Calculated properties

1. Ba₂S₃Y, (010) thin film, about 13 Å thick (on the ordered crystal's own axes), with Se for the outermost S: DFT-r2SCAN near-Fermi-level density of states (DOS, window half-width ≈ 0.2 eV) 0.386 states/eV per atom
2. Mo5Ag (C2/m), (100) surface, 7.7 Å film: DFT-HSE06 computed bandgap energy 0.00 eV